{"compound": "tetragonal Ba2Sr2InGa3Al4", "space_group": "I4mm", "method": "MACE-MPA-0 (machine-learned potential)", "remark": "without LO-TO splitting", "highest optical phonon frequency at Γ [1/cm]": 225}
{"compound": "rhombohedral scandium indium gallium nitride Sc2InGaN4", "space_group": "R3m", "method": "DFT-r2SCAN", "heat of formation [eV per atom]": -1.09}
{"compound": "tetragonal intermetallic Y4AgGa", "space_group": "P4/mmm", "method": "SCAN+rVV10", "N(E) within ~0.2 eV of EF [states/eV per atom]": 1.238}
{"compound": "tetragonal La3Si2N3O4", "space_group": "I-4m2", "method": "MACE-MPA-0 (machine-learned potential)", "isotropic shear modulus μ (Hill approximation) [GPa]": 100.3, "Young's modulus E in the Hill approximation [GPa]": 252.8, "elastic constant C11 [GPa]": 271.2, "elastic constant C12 [GPa]": 153.8, "elastic constant C13 [GPa]": 125.0, "elastic constant C33 [GPa]": 241.7}
{"compound": "orthorhombic intermetallic CuAuSn8", "space_group": "C222", "method": "DFT-r2SCAN", "remark": "without LO-TO splitting", "highest optical phonon frequency at Γ [1/cm]": 143}
{"compound": "hexagonal intermetallic MgSn2", "space_group": "P-62m", "method": "r2SCAN+SOC", "remark": "doubtful", "N(E) within ~0.2 eV of EF [states/eV per atom]": 0.442}
{"compound": "orthorhombic MoPAs", "space_group": "Cmc2_1", "method": "HISS", "calculated energy gap [eV]": 0.00}
{"compound": "tetragonal barium magnesium oxide BaMgO2", "space_group": "P4/nmm", "method": "PET-OMat-S (machine-learned potential)", "V/N [Å³/atom]": 15.7}